Calculated properties

Within DFT-r2SCAN, monoclinic GeIn2Ti (P2_1, monoclinic) is found to have a net moment of 0.00 μB per atom.